Simulation summary

1. O vacancy near the SiO₂/4H-SiC(112̄0) interface, 2.0 Å into the amorphous SiO2 from interface 1, at a site bonded to 2 Si: TASK (remark: one site in one model; a metastable level in HSE06; the same calculation in HSE06 missed its lab check) (+2/+1) charge transition level above the VBM of 4H-SiC 0.13 eV